Relaxed structures from a DFT study of these cases:
- an Al dangling bond (backed by three N) with added NH2 near the interface of Si3N4 on the polar faces of Al0.25Ga0.75N
- an Al dangling bond (backed by three N) near the interface of Si3N4 on the polar faces of Al0.25Ga0.75N

They can include metastable forms and reference structures, such as a clean host or a free molecule. Learned potentials proposed many of the starting structures, and made any amorphous part.

A periodic cell (Al20Ga55H22N147Si50), relaxed in r2SCAN:
294
Lattice="11.4786 0 0 -0.4415 11.4701 0 -0.3003 -0.2072 23.7841" pbc="T T T"
H 7.265 10.316 0.013
N 10.197 1.202 0.473
N 0.041 6.632 0.538
N 9.174 4.409 0.68
N 6.991 1.982 0.772
N 3.832 2.717 0.835
N 0.749 3.523 0.838
N 6.092 5.03 0.768
N 2.126 8.899 0.826
N 10.562 9.681 0.806
N 4.304 11.08 0.776
N 1.635 0.418 0.935
N 3.103 5.807 0.934
N 8.303 7.372 0.911
N 5.244 8.043 0.898
N 7.467 10.423 0.996
Ga 8.74 2.499 1.237
Al 0.405 1.679 1.348
Ga 10.139 7.858 1.321
Al 9.248 10.968 1.301
Ga 6.537 0.28 1.415
Ga 3.359 0.894 1.429
Ga 5.69 3.19 1.389
Ga 2.579 4.101 1.449
Ga 10.951 4.874 1.395
Ga 7.836 5.575 1.442
Al 4.764 6.271 1.442
Ga 1.792 7.05 1.363
Al 0.84 10.188 1.397
Ga 6.986 8.633 1.532
Ga 3.902 9.329 1.483
N 8.789 2.516 3.243
N 9.226 10.937 3.217
N 0.357 1.755 3.261
N 5.664 3.322 3.345
N 10.964 4.847 3.305
N 10.101 7.841 3.279
N 0.861 10.074 3.308
N 6.528 0.207 3.359
N 3.491 0.954 3.373
N 2.576 4.058 3.394
N 7.825 5.549 3.362
N 4.824 6.329 3.362
N 1.736 7.111 3.357
N 6.947 8.612 3.44
N 3.898 9.318 3.407
Ga 1.684 0.444 3.904
Ga 10.096 1.241 3.927
Ga 6.996 2.014 3.92
Ga 9.201 4.288 3.94
Al 3.042 5.831 3.913
Ga 10.546 9.648 3.912
Ga 3.904 2.755 3.971
Ga 0.804 3.519 3.953
Al 6.087 5.057 3.965
Ga -0.032 6.611 3.979
Ga 8.332 7.343 3.968
Al 5.216 8.077 4.004
Al 2.138 8.854 3.981
Ga 7.455 10.433 3.955
Ga 4.346 11.141 4.018
N 6.106 5.043 5.849
N 3 5.846 5.837
N 1.695 0.458 5.875
N 10.093 1.226 5.879
N 6.985 1.956 5.888
N 3.898 2.753 5.91
N 0.774 3.546 5.906
N 9.25 4.302 5.887
N -0.03 6.56 5.929
N 8.335 7.359 5.903
N 5.192 8.127 5.883
N 2.167 8.848 5.88
N 10.533 9.648 5.861
N 7.421 10.453 5.906
N 4.373 11.124 5.968
Al 6.549 0.212 6.518
Ga 3.462 0.964 6.534
Ga 0.383 1.738 6.533
Ga 8.757 2.502 6.493
Ga 5.67 3.259 6.523
Ga 2.573 4.052 6.503
Al 10.98 4.804 6.506
Ga 7.873 5.557 6.49
Ga 4.774 6.319 6.51
Al 1.722 7.094 6.482
Ga 10.113 7.871 6.52
Ga 6.976 8.642 6.496
Al 3.894 9.363 6.512
Ga 0.831 10.136 6.52
Ga 9.209 10.911 6.522
N 6.541 0.215 8.421
N 8.749 2.508 8.431
N 10.986 4.795 8.399
N 7.826 5.553 8.426
N 1.727 7.092 8.372
N 6.944 8.623 8.441
N 3.922 9.326 8.402
N 3.438 1.002 8.489
N 0.414 1.7 8.503
N 5.633 3.285 8.48
N 2.618 4.008 8.46
N 4.828 6.314 8.469
N 10.105 7.907 8.461
N 0.845 10.176 8.483
N 9.208 10.905 8.472
Ga 9.199 4.31 9.022
Al 6.107 5.032 9.045
Ga -0.039 6.602 9.019
Ga 8.315 7.358 9.009
Al 5.221 8.088 9.023
Al 1.733 0.439 9.095
Ga 10.07 1.233 9.063
Ga 6.979 1.998 9.083
Al 3.9 2.756 9.084
Ga 0.846 3.529 9.091
Ga 3.021 5.812 9.084
Ga 2.153 8.855 9.103
Ga 7.424 10.405 9.074
Ga 4.315 11.132 9.051
Ga 10.562 9.689 9.168
N 9.194 4.307 10.948
N 6.127 5 10.941
N -0.018 6.638 10.943
N 8.343 7.379 10.918
N 5.208 8.083 10.911
N 1.713 0.431 10.978
N 10.043 1.293 10.999
N 3.902 2.764 10.985
N 2.962 5.838 11.033
N 7.424 10.409 11.041
N 4.273 11.045 10.992
N 7.036 1.982 11.057
N 0.824 3.501 11.076
N 2.175 8.808 11.075
N 10.558 9.751 11.188
Al 0.361 1.689 11.474
Ga 10.971 4.856 11.517
Ga 6.462 0.173 11.591
Al 8.785 2.574 11.577
Ga 5.664 3.226 11.621
Ga 7.862 5.617 11.579
Ga 4.78 6.269 11.553
Ga 10.1 7.897 11.597
Ga 6.981 8.592 11.558
Al 3.925 9.267 11.597
Ga 3.463 0.958 11.665
Al 1.667 7.071 11.672
Ga 9.134 11.021 11.713
Ga 2.598 4.05 11.774
Ga 0.939 10.141 11.845
H 3.581 1.083 13.245
N 0.295 1.391 13.234
N 6.087 0.046 13.43
N 8.934 2.933 13.393
N 10.795 5.192 13.448
N 6.976 8.277 13.445
N 8.074 5.764 13.496
N 4.996 6.108 13.454
N 1.392 7.151 13.546
N 9.99 7.814 13.492
H 11.043 0.809 13.604
N 4.054 8.696 13.551
H 1.149 1.128 13.707
N 5.564 3.14 13.733
N 2.936 4.265 13.661
N 9.013 0.001 13.82
N 1.562 9.834 13.833
H 6.538 3.402 13.934
H -0.017 4.528 13.876
Si 9.149 4.558 13.933
H 4.255 9.63 13.948
Si 8.393 7.411 14.003
Si 5.484 7.617 14.04
Si -0.215 6.836 14.115
Si 4.538 4.656 14.214
H 0.376 2.676 14.274
Si 2.379 8.344 14.315
H 9.282 10.943 14.38
Si 5.627 1.367 14.481
Si 6.948 11.194 14.491
Si 8.837 1.734 14.603
N 0.535 3.402 15.031
Si 2.154 3.897 15.132
N 7.262 1.393 15.179
Si 0.895 10.57 15.159
N 1.556 0.762 15.485
N 9.197 4.316 15.603
N 10.664 10.662 15.564
N 3.366 2.739 15.721
N 8.462 7.857 15.712
N 4.672 0.474 15.789
N 10.087 1.837 15.823
N 5.689 7.656 15.753
N 6.584 10.179 15.789
N 4.702 4.843 15.947
N -0.388 6.791 15.871
Si 10.615 3.465 16.047
N 2.813 8.041 16.005
Si -0.096 0.814 16.196
Si 3.053 1.18 16.189
H 9.016 5.106 16.208
N 1.947 5.258 16.259
Si 7.034 8.59 16.295
Si 4.373 7.929 16.747
Si 4.537 3.356 16.849
Si 9.798 7.581 16.753
N 1.257 9.964 16.782
Si 5.271 10.862 16.789
H 6.427 2.079 16.94
Si 0.494 5.753 17.012
Si 3.438 5.402 17.06
Si -0.384 10.191 17.182
N 4.241 9.575 17.392
N 11.062 4.216 17.489
Si 2.507 9.143 17.472
N 5.698 2.379 17.594
H 6.807 6.042 17.696
N 2.625 1.352 17.833
N 10.269 8.914 17.808
N -0.136 0.309 17.905
N 9.393 6.433 17.947
N 6.856 0.123 18.039
N 4.054 6.708 17.958
N 7.078 8.769 18.01
N 3.493 4.013 18.066
H 2.047 0.622 18.223
N 0.601 6.752 18.45
H 8.763 2.133 18.491
Si 7.924 5.99 18.653
Si 7.37 10.36 18.743
Si 2.672 2.745 18.814
Si 10.059 3.886 18.925
Si 5.922 1.281 19.018
N 9.64 2.203 19.003
N 8.352 4.427 19.203
Si 10.563 6.512 19.23
N 2.113 8.842 19.21
Si 10.356 0.683 19.307
N 8.972 10.67 19.381
Si 10.102 9.292 19.514
Si 6.497 8.125 19.576
Si 4.271 6.28 19.681
N 4.977 -0.053 19.816
N 1.284 3.028 19.828
Si 1.601 7.265 19.807
N 10.924 4.983 19.947
N 3.794 2.321 20.015
N 5.423 4.908 20.026
N 2.561 5.858 20.136
N 7.495 6.863 20.105
N 4.89 7.925 20.133
N 6.395 2.48 20.24
N 9.899 7.766 20.184
N 6.634 9.754 20.178
Si 7.108 4.047 20.301
N 2.139 0.317 20.38
Si 1.717 10.062 20.448
Si 1.119 4.654 20.477
N -0.03 9.884 20.464
Si 4.894 3.378 20.626
Si 3.772 0.75 20.659
Si 4.779 9.739 20.663
Si 1.125 1.596 20.918
N 10.986 0.932 21.015
H -0.388 10.7 20.979
Si 8.69 7.372 21.329
N 0.705 7.37 21.427
H 0.165 8.235 21.384
N 3.139 9.879 21.539
Si 7.26 10.097 21.775
N 8.364 0.286 22.018
N 7.347 4.325 22.039
N 0.773 4.831 22.19
N 9.543 6.03 22.223
N 8.204 8.748 22.178
N 4.073 0.946 22.338
N 4.511 3.656 22.281
N 5.531 10.152 22.265
H 7.561 0.828 22.357
Si 9.803 1.259 22.382
N 1.667 2.3 22.4
N 10.106 3.038 22.38
H 5.477 6.149 22.398
Si -0.166 6.243 22.505
Si 8.957 4.406 22.691
Si 5.767 4.759 22.801
Si 4.05 10.832 22.813
Si 3.423 2.418 22.899
Si 0.368 3.352 22.9
H 1.903 8.669 23.588
H 10.206 9.449 23.566
H 7.943 7.322 23.684
H 4.973 7.892 23.661

A periodic cell (Al20Ga55H22N147Si50), relaxed in r2SCAN:
294
Lattice="11.4786 0 0 -0.4415 11.4701 0 -0.3003 -0.2072 23.7841" pbc="T T T"
H 7.264 10.321 0.015
N 10.196 1.203 0.475
N 0.041 6.632 0.539
N 9.174 4.409 0.681
N 6.99 1.983 0.777
N 3.831 2.717 0.835
N 0.749 3.523 0.839
N 6.091 5.031 0.767
N 2.125 8.9 0.828
N 10.561 9.682 0.809
N 4.304 11.081 0.777
N 1.635 0.418 0.939
N 3.102 5.807 0.939
N 8.302 7.372 0.912
N 5.243 8.044 0.899
N 7.466 10.425 0.999
Ga 8.741 2.5 1.237
Al 0.404 1.68 1.349
Ga 10.138 7.859 1.32
Al 9.248 10.969 1.302
Ga 6.536 0.281 1.416
Ga 3.359 0.895 1.429
Ga 5.688 3.192 1.389
Ga 2.578 4.1 1.449
Ga 10.95 4.875 1.395
Ga 7.835 5.575 1.44
Al 4.764 6.271 1.441
Ga 1.791 7.051 1.362
Al 0.839 10.188 1.399
Ga 6.985 8.634 1.532
Ga 3.901 9.331 1.484
N 8.789 2.516 3.245
N 9.226 10.938 3.221
N 0.357 1.755 3.264
N 5.662 3.323 3.347
N 10.963 4.847 3.306
N 10.1 7.843 3.28
N 0.86 10.075 3.312
N 6.527 0.207 3.363
N 3.49 0.954 3.376
N 2.575 4.058 3.397
N 7.824 5.549 3.362
N 4.825 6.33 3.363
N 1.735 7.113 3.359
N 6.947 8.614 3.441
N 3.897 9.319 3.409
Ga 1.683 0.445 3.906
Ga 10.095 1.242 3.93
Ga 6.995 2.014 3.92
Ga 9.2 4.288 3.94
Al 3.042 5.831 3.911
Ga 10.545 9.648 3.913
Ga 3.904 2.755 3.973
Ga 0.804 3.519 3.954
Al 6.086 5.058 3.964
Ga -0.033 6.612 3.978
Ga 8.331 7.344 3.966
Al 5.216 8.078 4.004
Al 2.137 8.855 3.982
Ga 7.454 10.434 3.957
Ga 4.344 11.142 4.021
N 6.106 5.043 5.85
N 3 5.847 5.836
N 1.693 0.459 5.881
N 10.094 1.226 5.884
N 6.985 1.957 5.891
N 3.898 2.751 5.913
N 0.774 3.546 5.91
N 9.249 4.301 5.888
N -0.031 6.561 5.928
N 8.334 7.359 5.903
N 5.191 8.128 5.883
N 2.166 8.849 5.883
N 10.532 9.649 5.864
N 7.42 10.454 5.909
N 4.371 11.126 5.972
Al 6.547 0.213 6.519
Ga 3.459 0.964 6.54
Ga 0.383 1.739 6.539
Ga 8.757 2.502 6.496
Ga 5.669 3.26 6.524
Ga 2.575 4.054 6.501
Al 10.978 4.806 6.503
Ga 7.871 5.557 6.489
Ga 4.774 6.319 6.509
Al 1.721 7.094 6.48
Ga 10.111 7.872 6.52
Ga 6.976 8.642 6.495
Al 3.893 9.364 6.512
Ga 0.83 10.137 6.524
Ga 9.208 10.911 6.525
N 6.538 0.216 8.424
N 8.75 2.506 8.436
N 10.983 4.799 8.396
N 7.825 5.552 8.426
N 1.727 7.092 8.37
N 6.944 8.623 8.44
N 3.922 9.326 8.403
N 3.432 1 8.5
N 0.415 1.702 8.518
N 5.631 3.284 8.482
N 2.621 4.01 8.458
N 4.829 6.314 8.468
N 10.103 7.908 8.462
N 0.843 10.176 8.491
N 9.207 10.906 8.478
Ga 9.198 4.311 9.023
Al 6.106 5.031 9.047
Ga -0.04 6.604 9.019
Ga 8.314 7.357 9.009
Al 5.221 8.087 9.023
Al 1.728 0.436 9.108
Ga 10.068 1.232 9.069
Ga 6.977 1.999 9.085
Al 3.899 2.756 9.088
Ga 0.848 3.543 9.082
Ga 3.024 5.814 9.083
Ga 2.154 8.852 9.1
Ga 7.421 10.404 9.074
Ga 4.314 11.131 9.053
Ga 10.559 9.687 9.171
N 9.195 4.307 10.946
N 6.126 4.998 10.942
N -0.017 6.643 10.94
N 8.342 7.377 10.917
N 5.209 8.083 10.91
N 1.69 0.43 11.009
N 10.056 1.29 11.017
N 3.9 2.762 10.989
N 2.966 5.841 11.03
N 7.419 10.409 11.04
N 4.268 11.046 10.995
N 7.037 1.982 11.057
N 0.829 3.522 11.064
N 2.179 8.803 11.072
N 10.555 9.749 11.194
Al 0.369 1.727 11.427
Ga 10.968 4.867 11.524
Ga 6.459 0.175 11.593
Al 8.784 2.576 11.58
Ga 5.663 3.226 11.628
Ga 7.861 5.615 11.583
Ga 4.782 6.269 11.559
Ga 10.097 7.892 11.602
Ga 6.98 8.588 11.56
Al 3.928 9.265 11.6
Ga 3.463 0.958 11.672
Al 1.669 7.067 11.675
Ga 9.122 11.013 11.72
Ga 2.605 4.06 11.784
Ga 0.941 10.11 11.842
H 3.556 1.076 13.25
N 0.354 1.549 13.259
N 6.095 0.055 13.431
N 8.956 2.93 13.39
N 10.797 5.191 13.444
N 6.977 8.276 13.445
N 8.072 5.761 13.498
N 4.996 6.109 13.457
N 1.392 7.153 13.544
N 9.991 7.811 13.493
N 4.054 8.699 13.55
H 11.101 0.919 13.562
H 1.212 1.155 13.648
N 5.566 3.141 13.733
N 2.936 4.274 13.663
N 9.027 0.007 13.817
N 1.557 9.835 13.83
H 0.313 2.443 13.949
H 6.537 3.411 13.939
H -0.029 4.502 13.903
Si 9.157 4.561 13.935
Si 8.393 7.408 14.006
Si 5.485 7.618 14.042
H 4.255 9.631 13.95
Si -0.215 6.826 14.116
Si 4.532 4.658 14.223
Si 2.379 8.343 14.316
H 9.293 10.951 14.384
Si 5.635 1.374 14.487
Si 6.958 11.201 14.491
Si 8.84 1.75 14.618
N 0.519 3.448 14.999
Si 2.114 3.906 15.125
N 7.268 1.398 15.183
Si 0.9 10.565 15.166
N 1.558 0.762 15.46
N 9.202 4.301 15.599
N 10.669 10.666 15.56
N 3.356 2.751 15.714
N 8.462 7.857 15.712
N 4.674 0.48 15.783
N 10.096 1.834 15.82
N 5.69 7.663 15.752
N 6.59 10.184 15.787
N -0.388 6.787 15.87
Si 10.655 3.472 16.017
N 4.716 4.843 15.952
N 2.817 8.055 16.003
Si -0.09 0.821 16.199
Si 3.052 1.19 16.177
H 9.005 5.077 16.216
N 1.966 5.283 16.262
Si 7.038 8.594 16.295
Si 4.376 7.935 16.749
Si 4.533 3.355 16.844
Si 9.8 7.575 16.751
N 1.257 9.97 16.786
Si 5.273 10.867 16.788
H 6.429 2.085 16.946
Si 0.5 5.741 17.008
Si 3.449 5.404 17.062
Si -0.387 10.193 17.18
N 4.244 9.582 17.393
N 11.058 4.214 17.489
Si 2.51 9.148 17.474
N 5.692 2.378 17.594
H 6.804 6.045 17.698
N 2.62 1.354 17.822
N 10.268 8.914 17.805
N -0.134 0.309 17.904
N 9.39 6.433 17.948
N 6.856 0.126 18.039
N 4.065 6.713 17.959
N 7.077 8.773 18.01
N 3.496 4.014 18.067
H 2.06 0.617 18.222
N 0.599 6.751 18.448
H 8.777 2.128 18.463
Si 7.922 5.99 18.654
Si 7.371 10.362 18.743
Si 2.671 2.746 18.809
Si 10.059 3.885 18.918
Si 5.919 1.282 19.017
N 9.636 2.202 19.004
N 8.35 4.427 19.203
Si 10.563 6.509 19.228
N 2.115 8.843 19.209
Si 10.356 0.684 19.306
N 8.974 10.67 19.379
Si 10.102 9.291 19.511
Si 6.497 8.127 19.576
Si 4.272 6.283 19.682
N 4.977 -0.054 19.817
N 1.287 3.028 19.829
Si 1.599 7.265 19.802
N 10.921 4.981 19.948
N 3.795 2.318 20.01
N 5.423 4.91 20.029
N 2.562 5.861 20.134
N 7.494 6.865 20.106
N 4.892 7.929 20.136
N 6.393 2.481 20.241
N 9.9 7.765 20.183
N 6.635 9.757 20.178
Si 7.108 4.046 20.3
N 2.14 0.317 20.378
Si 1.717 10.061 20.447
Si 1.118 4.655 20.474
N -0.03 9.885 20.461
Si 4.891 3.379 20.623
Si 3.772 0.75 20.659
Si 4.78 9.739 20.664
Si 1.126 1.597 20.916
N 10.987 0.934 21.015
H -0.388 10.699 20.976
Si 8.691 7.373 21.328
N 0.706 7.371 21.427
H 0.164 8.235 21.384
N 3.139 9.879 21.541
Si 7.261 10.097 21.775
N 8.365 0.286 22.019
N 7.347 4.324 22.039
N 0.774 4.831 22.19
N 9.542 6.031 22.224
N 8.206 8.749 22.18
H 7.56 0.832 22.349
N 4.072 0.946 22.338
N 4.508 3.656 22.279
N 5.532 10.153 22.268
Si 9.804 1.26 22.38
N 1.667 2.299 22.401
N 10.106 3.039 22.382
H 5.477 6.151 22.399
Si -0.166 6.243 22.502
Si 8.956 4.407 22.69
Si 5.766 4.759 22.798
Si 4.05 10.832 22.813
Si 3.422 2.419 22.898
Si 0.368 3.352 22.899
H 1.901 8.672 23.59
H 10.206 9.451 23.569
H 7.943 7.323 23.685
H 4.972 7.895 23.662

A periodic cell (Al20Ga55H22N147Si50), relaxed in r2SCAN:
294
Lattice="11.4786 0 0 -0.4415 11.4701 0 -0.3003 -0.2072 23.7841" pbc="T T T"
H 7.247 10.317 0.012
N 10.194 1.203 0.474
N 0.037 6.63 0.546
N 9.173 4.412 0.676
N 6.99 1.982 0.78
N 3.832 2.719 0.839
N 0.746 3.521 0.844
N 6.093 5.031 0.772
N 2.123 8.895 0.827
N 10.559 9.679 0.808
N 4.307 11.08 0.783
N 1.634 0.415 0.945
N 3.099 5.803 0.943
N 8.3 7.37 0.909
N 5.24 8.039 0.898
N 7.463 10.421 0.994
Ga 8.741 2.5 1.232
Al 0.401 1.677 1.347
Ga 10.135 7.855 1.319
Al 9.244 10.966 1.295
Ga 6.537 0.279 1.416
Ga 3.36 0.895 1.425
Ga 5.688 3.191 1.389
Ga 10.947 4.872 1.397
Ga 7.836 5.573 1.442
Al 4.762 6.267 1.442
Ga 1.788 7.046 1.364
Al 0.836 10.184 1.396
Ga 2.574 4.096 1.451
Ga 6.983 8.63 1.527
Ga 3.899 9.327 1.479
N 8.784 2.511 3.245
N 9.22 10.93 3.216
N 0.35 1.748 3.264
N 5.658 3.316 3.349
N 10.958 4.838 3.308
N 10.095 7.832 3.281
N 0.855 10.065 3.309
N 6.525 0.201 3.362
N 3.487 0.948 3.375
N 2.568 4.049 3.398
N 7.821 5.54 3.365
N 4.819 6.32 3.364
N 1.729 7.101 3.362
N 6.942 8.604 3.437
N 3.892 9.31 3.406
Ga 1.678 0.436 3.896
Ga 10.088 1.233 3.925
Ga 6.991 2.008 3.917
Ga 9.196 4.28 3.944
Al 3.037 5.819 3.911
Ga 10.537 9.639 3.906
Ga 3.898 2.749 3.971
Ga 0.798 3.511 3.954
Al 6.082 5.049 3.965
Ga -0.04 6.6 3.979
Ga 8.325 7.335 3.966
Al 5.211 8.068 4
Al 2.133 8.843 3.976
Ga 7.448 10.424 3.951
Ga 4.341 11.133 4.012
N 2.992 5.826 5.839
N 1.685 0.445 5.874
N 10.082 1.212 5.881
N 6.977 1.945 5.89
N 3.889 2.743 5.914
N 0.765 3.531 5.912
N 9.244 4.288 5.896
N 6.098 5.031 5.852
N -0.04 6.541 5.931
N 8.324 7.345 5.904
N 5.184 8.111 5.88
N 2.16 8.83 5.876
N 10.521 9.632 5.858
N 7.41 10.439 5.905
N 4.367 11.111 5.963
Al 6.54 0.2 6.514
Ga 3.457 0.95 6.522
Ga 0.372 1.724 6.528
Ga 8.747 2.489 6.495
Ga 5.662 3.247 6.523
Ga 2.56 4.036 6.511
Al 10.973 4.786 6.515
Ga 7.863 5.544 6.491
Ga 4.763 6.304 6.51
Al 1.713 7.074 6.474
Ga 10.103 7.853 6.515
Ga 6.966 8.628 6.492
Al 3.888 9.35 6.501
Ga 0.821 10.118 6.504
Ga 9.197 10.896 6.516
N 6.531 0.201 8.421
N 8.738 2.49 8.439
N 10.982 4.766 8.418
N 7.813 5.534 8.43
N 1.716 7.064 8.364
N 6.929 8.605 8.44
N 3.917 9.31 8.391
N 3.434 0.985 8.477
N 0.397 1.675 8.509
N 5.622 3.269 8.483
N 2.596 3.983 8.479
N 4.81 6.294 8.473
N 10.094 7.88 8.457
N 0.833 10.148 8.466
N 9.19 10.887 8.469
Ga 9.186 4.294 9.026
Al 6.092 5.015 9.049
Ga -0.046 6.581 9.023
Ga 8.301 7.341 9.005
Al 5.206 8.069 9.022
Ga 4.307 11.113 9.043
Al 1.731 0.413 9.055
Ga 10.051 1.21 9.06
Ga 6.966 1.982 9.087
Al 3.891 2.736 9.084
Ga 0.829 3.49 9.119
Ga 3.005 5.79 9.093
Ga 2.149 8.826 9.072
Ga 10.545 9.665 9.146
Ga 7.406 10.387 9.073
N 1.718 0.387 10.929
N 6.108 4.985 10.946
N -0.024 6.611 10.948
N 8.324 7.364 10.913
N 5.186 8.064 10.91
N 10.028 1.26 11.016
N 3.892 2.74 10.984
N 9.182 4.292 10.953
N 2.935 5.805 11.046
N 2.179 8.767 11.031
N 7.397 10.391 11.044
N 4.263 11.028 10.987
N 7.028 1.969 11.065
N 0.793 3.409 11.158
N 10.539 9.726 11.156
Al 0.35 1.559 11.432
Ga 10.959 4.834 11.53
Ga 6.443 0.162 11.605
Ga 3.454 0.932 11.647
Al 8.774 2.562 11.581
Ga 5.65 3.211 11.631
Ga 7.843 5.606 11.577
Ga 4.757 6.254 11.561
Ga 10.081 7.875 11.589
Ga 6.956 8.571 11.558
Al 3.908 9.253 11.596
Al 1.658 7.061 11.691
Ga 0.938 10.081 11.748
Ga 9.105 10.981 11.716
Ga 2.59 4.015 11.79
N 0.354 0.845 13.22
H 3.479 1.072 13.226
N 6.048 0.058 13.441
N 8.974 2.934 13.397
N 10.781 5.234 13.446
N 6.937 8.277 13.445
N 8.054 5.769 13.489
N 4.959 6.119 13.461
N 9.953 7.841 13.484
H 1.116 1.437 13.574
N 1.361 7.251 13.556
N 4.009 8.746 13.556
H 11.009 1.22 13.687
N 5.541 3.139 13.73
N 2.925 4.243 13.671
N 1.5 9.948 13.719
N 8.98 0.013 13.826
H 6.513 3.393 13.946
H -0.018 4.601 13.9
Si 9.144 4.581 13.931
H 4.257 9.68 13.929
Si 8.361 7.422 14.006
Si 5.435 7.637 14.048
Si -0.235 6.887 14.116
Si 4.527 4.657 14.219
H 0.35 2.792 14.306
Si 2.311 8.481 14.348
H 9.238 10.957 14.403
Si 5.577 1.365 14.517
Si 0.552 11.039 14.528
Si 6.915 11.2 14.498
Si 8.793 1.747 14.616
N 0.513 3.482 15.018
N 7.228 1.406 15.186
Si 2.174 3.88 15.159
N 1.457 0.915 15.472
N 10.668 10.699 15.539
N 9.168 4.347 15.603
N 3.351 2.68 15.741
N 8.447 7.864 15.71
N 4.642 0.445 15.81
N 10.078 1.873 15.789
N 5.649 7.669 15.754
N 6.573 10.182 15.793
N 4.684 4.809 15.947
N -0.388 6.812 15.863
N 2.754 8.151 16.027
Si 10.58 3.503 16.056
Si 2.978 1.102 16.235
H 8.995 5.15 16.195
Si -0.148 0.841 16.272
N 1.954 5.262 16.256
Si 7.014 8.588 16.3
Si 9.814 7.634 16.744
Si 4.325 7.952 16.748
Si 5.267 10.855 16.811
H 6.424 2.079 16.949
Si 4.511 3.319 16.857
Si 0.506 5.784 17.009
N 1.466 10.319 17.042
Si 3.444 5.392 17.068
Si -0.169 10.223 17.127
N 11.061 4.235 17.486
N 4.297 9.558 17.456
N 5.693 2.37 17.603
Si 2.541 9.248 17.553
H 6.82 6.064 17.691
N 10.391 8.962 17.744
N -0.176 0.332 17.903
N 2.595 1.382 17.866
N 9.408 6.475 17.935
N 4.039 6.711 17.95
N 6.869 0.126 18.044
N 7.101 8.768 18.012
N 3.488 4.012 18.073
H 2.135 0.597 18.301
N 0.626 6.757 18.454
H 8.718 2.163 18.592
Si 7.943 6.018 18.643
Si 7.386 10.358 18.743
Si 2.658 2.762 18.837
Si 10.063 3.9 18.935
Si 5.934 1.28 19.023
N 9.638 2.221 19.02
N 8.357 4.449 19.191
Si 10.579 6.534 19.22
Si 10.349 0.687 19.305
N 2.175 8.812 19.278
N 8.983 10.663 19.373
Si 10.15 9.315 19.451
Si 6.504 8.13 19.575
Si 4.27 6.288 19.679
N 4.983 -0.038 19.826
N 1.267 3.037 19.845
Si 1.621 7.263 19.829
N 10.927 5.003 19.947
N 3.778 2.34 20.043
N 5.426 4.918 20.024
N 7.511 6.874 20.103
N 4.903 7.922 20.14
N 6.4 2.496 20.236
N 2.568 5.847 20.155
N 9.911 7.799 20.151
N 6.638 9.759 20.177
Si 7.106 4.072 20.289
N 2.152 0.319 20.407
N -0.008 9.893 20.442
Si 1.119 4.663 20.488
Si 1.735 10.059 20.458
Si 4.897 3.389 20.629
Si 3.78 0.764 20.674
Si 4.788 9.742 20.671
Si 1.127 1.595 20.927
N 10.988 0.931 21.021
H -0.379 10.693 20.968
Si 8.711 7.398 21.312
N 0.703 7.372 21.438
H 0.165 8.238 21.38
N 3.157 9.887 21.561
Si 7.274 10.104 21.77
N 8.368 0.298 22.009
N 7.351 4.338 22.033
N 0.77 4.837 22.201
N 9.548 6.048 22.217
N 8.221 8.761 22.18
H 7.559 0.84 22.336
N 4.519 3.665 22.287
N 5.549 10.16 22.272
N 4.091 0.956 22.352
Si 9.807 1.265 22.375
N 1.67 2.304 22.41
N 10.108 3.045 22.381
H 5.483 6.159 22.404
Si -0.167 6.249 22.509
Si 8.96 4.419 22.683
Si 5.774 4.767 22.802
Si 4.065 10.838 22.818
Si 3.429 2.426 22.9
Si 0.369 3.355 22.904
H 1.9 8.665 23.589
H 10.197 9.444 23.567
H 7.944 7.316 23.681
H 4.968 7.887 23.661
